Computed values

compound  space group  functional  remark  mixing enthalpy with respect to Pm-3m PdAl and Pm-3m RuAl [meV per atom]
RuPdAl<sub>2</sub> intermetallic  P4/mmm  PET-OMAD-S (machine-learned potential)  doubtful: the cell and its end members may not have kept one structure  -83.01